DFT results

Calculations on Ni(CH₂CHCH₂)₂ adsorbed on the H-precovered (10.7 nm⁻²), Al/Ni-terminated NiAl(110) surface (0.94 nm² cell) with RPBE//rev-vdW-DF2 (remark: the same calculation in rev-vdW-DF2 missed its lab check on clean surfaces; the layer rearranges into a higher form than its reference, and a lower one may exist) yield an adsorption energy (negative if bound) of 0.79 eV and a change in adsorption energy from the clean surface (positive if weaker) of 0.23 eV.